Formula  Symmetry  Case  Functional  Energy relative to the unstrained cell [meV/atom]  Mean in-plane stress, positive in tension [GPa]
GaNbO4  C2/m  +4.5% biaxial strain in the (010) plane, other dimensions held  r2SCAN+rVV10  57.71  14.43